## intermetallic Pd3Ag2 [P4/mmm], +1% biaxial strain in the (001) plane
LDA results
N(E) within ~0.2 eV of E_F: 0.866 states/eV per atom

## Sn4SiGe3 [R3m], +1.5% uniaxial strain along [0001], other dimensions held
r2SCAN results
N(E) within ~0.2 eV of E_F: 0.105 states/eV per atom
strain energy: 2.041 meV per atom
uniaxial normal stress (compression negative): 1.638 GPa